Sc2NiCu [Fm-3m] / r2SCAN / V/N 16.2 Å³/atom
MoFeIr6 [P4/mmm] / r2SCAN / V/N 14.2 Å³/atom
Li4AlRh3O8 [R-3m] / r2SCAN / 3p orbital population per Al atom (occupied states) 0.6 / Al 3p-band center vs. VBM (occupied states) -5.83 eV / 4d orbital population per Rh atom (occupied states) 7.4 / Rh 4d-band center vs. VBM (occupied states) -2.46 eV / 2p orbital population per O atom (occupied states) 5.1 / O 2p-band center vs. VBM (occupied states) -4.48 eV
CaLaGa [Cmcm] / r2SCAN / imaginary part of the interband dielectric function at 0.5 eV 49 / imaginary part of the interband dielectric function at 0.75 eV 40 / imaginary part of the interband dielectric function at 1 eV 26 / imaginary part of the interband dielectric function at 1.25 eV 22 / imaginary part of the interband dielectric function at 1.5 eV 17 / imaginary part of the interband dielectric function at 2 eV 15